Calculated properties

Within LDA, NiSrH6 (11-20) in R-3m, #166 (d_slab = 11.6 Å) is found to have an electron affinity (EA) of 3.9 eV.